Computed values

When tetragonal GaPtNi2 (P4/mmm, tetragonal) is calculated with r2SCAN+SOC, the MAE per unit volume is 1.99 MJ/m³, the magnetocrystalline energy is 0.31 meV per magnetic atom, the anisotropy field B_a is 22 T, the dimensionless magnetic hardness (κ) is 7.03, the upper limit of the energy product is 10 kJ/m³ and the magnetization due to electron spin is 0.23 T. When Pd4PtIn (Cmmm) is calculated with r²SCAN, the bare plasma frequency ω_pl is 4.66 eV, the √⟨v_F²⟩ is 3.74 ×10⁵ m/s, the product of electrical resistivity ρ and carrier mean free path λ is 10.4 ×10⁻¹⁶ Ω m², the minimum plasma energy ħω_p is 4.14 eV, the ω_p,max is 5.24 eV and the electrical resistivity times electron mean free path (ρ·λ) for transport along the best axis is 8.74 ×10⁻¹⁶ Ω m².